DFT results

* RbLi₇Si₂O₈ in No. 12: r²SCAN number of electrons in occupied 4p states per Rb atom 5.9, Rb 4p-band center vs. VBM (occupied states) -9.28 eV, number of electrons in occupied 3p states per Si atom 0.9, Si 3p-band center vs. VBM (occupied states) -3.42 eV, number of electrons in occupied 2p states per O atom 5.3, O 2p-band center vs. VBM (occupied states) -1.81 eV
* YScCTe in P-3m1: r²SCAN number of electrons in occupied 5p states per Te atom 4.6, occupied Te 5p band center relative to the Fermi level -3.21 eV
* CsFeAlF<sub>6</sub> in Pnma: r2SCAN+U calculated electronic band gap 3.73 eV
* ScAu<sub>6</sub>Zn<sub>8</sub> in R-3: r²SCAN avg. Bader vol. (Sc) 10.8 Å3, avg. Bader vol. (Au) 23.3 Å3, avg. Bader vol. (Zn) 14.4 Å3
* ScZr<sub>3</sub>Sb<sub>2</sub> in I4mm: r²SCAN ħω_p (intraband, unscreened) 3.50 eV, minimum unscreened plasma energy over polarizations 2.51 eV, ħω of the lowest plasmon 16.88 eV, plasmonic quality factor −ε<sub>1</sub>/ε<sub>2</sub> at 633 nm 0.14, solar energy absorption of an opaque layer 46 %, light transmittance τ<sub>v</sub> of a 10 nm layer 33 %
* Sc3Mg4Al in Immm: r²SCAN formation enthalpy -0.14 eV atom⁻¹
* ScIrTe in F-43m: r²SCAN formation enthalpy -1.02 eV atom⁻¹
* Ca8As5Se in I-4: r2SCAN+rVV10 Ca 3d contribution to N(E<sub>F</sub>) in states per eV per Ca atom 0.18, As 4s contribution to N(E<sub>F</sub>) in states per eV per As atom 0.003, As 4p contribution to N(E<sub>F</sub>) in states per eV per As atom 0.95, Se 4p contribution to N(E<sub>F</sub>) in states per eV per Se atom 0.10
* Ba2Cu2TeSeF2 in P4mm: r²SCAN energy above the convex hull 7 meV atom⁻¹, atomisation energy per atom 4.49 eV atom⁻¹, theoretical density 6.17 g/cm3, formation energy per atom including spin-orbit coupling -2.186 eV atom⁻¹
* Cs4CaNp3O12 in Im-3m: r2SCAN+U energy above the convex hull 32 meV atom⁻¹, theoretical density 7.24 g/cm3
* K<sub>3</sub>Mn<sub>2</sub>GeCl<sub>9</sub> in P-3m1: r2SCAN+U+rVV10 nearest-neighbour Mn–Cl distance 2.50 Å, nearest-neighbour Ge–Cl distance 2.59 Å, nearest-neighbour K–Cl distance 3.56 Å
* Pd<sub>3</sub>Zn<sub>10</sub> in Cm: r²SCAN Pd 4d contribution to N(E<sub>F</sub>) in states per eV per Pd atom 0.17, Zn 3d contribution to N(E<sub>F</sub>) in states per eV per Zn atom 0.005
* YbIrGe<sub>3</sub> in I4mm, 193Ir Mössbauer spectrum: r²SCAN Ir isomer shift relative to Ir metal 0.27 mm/s
* Sc<sub>2</sub>AuAs in Cmcm: r²SCAN reflectance dip wavelength 710 nm, reflectivity at the dip wavelength 42 %
* YPd<sub>4</sub>Ga<sub>8</sub> in I4/mmm: r²SCAN shear modulus μ 48.8 GPa, Young modulus 129 GPa, Poisson coefficient 0.32, theoretical density 8.43 g/cm3, K 119 GPa, elastic anisotropy (universal index) 0.06
* Sr2MnF6 in P42/mnm: r2SCAN+U Sr-site V<sub>zz</sub> 5.94 ×10²¹ V/m², (V<sub>xx</sub> − V<sub>yy</sub>)/V<sub>zz</sub> at the Sr site 0.24, modulus of the strontium nuclear quadrupole coupling e²Qq/h 43.8 MHz, highest ν<sub>NQR</sub>(Sr) 7.27 MHz, Mn-site V<sub>zz</sub> 2.55 ×10²¹ V/m², (V<sub>xx</sub> − V<sub>yy</sub>)/V<sub>zz</sub> at the Mn site 0.34